Computed values

YPS4 (C2/m, monoclinic) / r2SCAN+rVV10 / me* at 3° from a 0.73 mₑ / conduction-band effective mass along b 0.87 mₑ / electron effective mass at 3° from the normal to the ab plane 5.0 mₑ
K2Pa2NpSe6 (C2/m, monoclinic) / r2SCAN+rVV10 / conduction-band effective mass along b 0.94 mₑ / me* at 5° from [10−1] 1.3 mₑ / effective mass of electrons in the [101] direction 1.9 mₑ
RbMnSbCl6 (P312, trigonal) / r2SCAN+U+rVV10 / me* in the ab plane 2.0 mₑ / effective mass of electrons along the crystallographic c axis 2.0 mₑ
AlBS3 (Cmc2_1, orthorhombic) / r2SCAN+rVV10 / electron effective mass along [100] 0.18 mₑ / conduction-band effective mass along b 2.5 mₑ / effective mass of electrons along the crystallographic c axis 2.6 mₑ